First-principles data

formula; symmetry; case; theory; remark; vacuum work function [eV]
orthorhombic Pd3V2; #63; (110) surface plane, 8.9 Å thick layer; rev-vdW-DF2; -; 4.24
Cu2Al; Cmcm; (001) surface, 10.6 Å film; DFT-PBEsol; -; 4.77
rhombohedral AlGa2Ca4; #166; (10-11) surface plane, 13.1 Å thick layer; DFT-PBEsol; -; 2.99
rhombohedral GaInO2; #166; (11-20) surface plane, 7.5 Å thick layer; DFT-PBEsol; doubtful; 4.21
IrRh; Pmmn; (010) surface, 11.4 Å film; rev-vdW-DF2; -; 5.64
La2Rh; R-3m; (11-20) surface, 8.5 Å film; r²SCAN+SOC; -; 2.90
HfZrSbAs; P-6m2; (11-20) surface, 5.8 Å film; DFT-PBEsol; -; 4.12
monoclinic In2Ag3Au4; #12; (100) surface plane, 8.8 Å thick layer; HSEsol; -; 4.30
Mo2Ti3; -; thin (0001)-oriented layer, approx. thickness: 9 Å, orientation: {111} (parent cubic basis); DFT-PBEsol; -; 3.77
orthorhombic CuAgLa2; #31; (010) surface plane, 15.0 Å thick layer; DFT-PBEsol; -; 2.57
tetragonal TiZr3N4; #139; (100) surface plane, 11.2 Å thick layer; hybrid DFT (HSE06); -; 2.17
trigonal AlAuNiHf; #164; (10-10) surface plane, 11.0 Å thick layer; DFT-PBEsol; -; 4.03
rhombohedral SnGe3; #148; (11-20) surface plane, 10.3 Å thick layer; r²SCAN+SOC; -; 4.68
tetragonal Pd4Ti; #87; (110) surface plane, 13.1 Å thick layer; r²SCAN+SOC; -; 4.38
hexagonal MgSr5; #189; (10-10) surface plane, 12.1 Å thick layer; BLYP; -; 0.74
LaSb; -; thin (110)-oriented layer, with a thickness of about 15 Å; vdW-DF3-opt2; doubtful; 3.73